## atomic Cl adsorbed on amorphous Si3N4 with 4.3 NH2 and 4.3 NH per nm², coverage 0.86 per nm²
r²SCAN+rVV10 results
remark: one small patch, and a learned potential made the glass; the surface is metastable, as it has a lower form; a bond of the surface opens
shortest adsorbate–surface Cl–Si distance: 2.11 Å